LuCuS2 (Pnma), (101) surface by r²SCAN -> surface energy γ 0.58 J/m^2
hafnium tritelluride (P2<sub>1</sub>/m, no. 11) by optB86b-vdW -> E<sub>f</sub> -0.63 eV/atom
Ca<sub>3</sub>Cd<sub>2</sub>O<sub>5</sub> (R-3m, no. 166), H interstitial (H<sub>i</sub>) by the study of a defect in DD-RSH-CAM (with r2SCAN+rVV10's lattice and size correction) -> DD-RSH-CAM formation energy of H_i⁺ at the VBM referenced to H<sub>2</sub> gas -2.34 eV
(112) Cu<sub>2</sub>Au<sub>5</sub>In surface (I4/mmm, no. 139) by r²SCAN -> work function φ 4.64 eV
LiBa<sub>7</sub>Ca<sub>8</sub>O<sub>16</sub> (P1, no. 1) by r2SCAN0 -> magnetization M 0.03 μB per atom
Hg<sub>3</sub>Ti<sub>6</sub>N<sub>4</sub> (R-3m, no. 166) by GGA-PBEsol -> magnetization M 0.00 μB per atom
Li<sub>2</sub>MgSn<sub>2</sub>Se<sub>4</sub> (R3m, no. 160) by r2SCAN+rVV10 -> shear modulus 27 GPa, modulus of elasticity in tension 70 GPa
KSc4Zr6C9F2 (R-3m) by r2SCAN+rVV10 -> K<sub>0</sub> 158 GPa